* gaseous TiCl(OEt)⁻, doublet, anion of: chloro(ethoxo)titanium: ωB97M-V//ωB97X-D3(BJ) electronic energy of the quartet relative to the doublet 0.47 eV